At the r²SCAN level, Cs2GaAlH6 in C2/m shows a mass per unit volume of 3.00 g cm⁻³, a decomposition energy (negative if stable) of 25 meV/atom and an atomisation energy per atom of 2.47 eV/atom.